DFT results

Compound; Case; Functional; B-O internuclear distance for the bond formed in going from reactants to products [Å]; Mayer bond order of the new B–O bond made by the reaction
transition state of the gas-phase ligand exchange Ru(acac)2(CO)2 + BH3 → RuH(acac)(CO)2 + BH2OC(CH3)(CHC(CH3)(O)); "singlet path, step 2 of 2; acac: acetylacetonate"; ωB97X-D3(BJ); 1.38; 1.20